optB88-vdW gives a substitutional O impurity at the N site (ON) in Ba2IrGaN [P4/mmm] (x_O = 25%) (remark: doubtful: the cells may differ in a second way, such as a distortion that only some of them made, so their differences needn't come from the stated change) a mean density of states in a window of roughly ±0.4 eV centred on E_F of 0.570 states/eV per atom.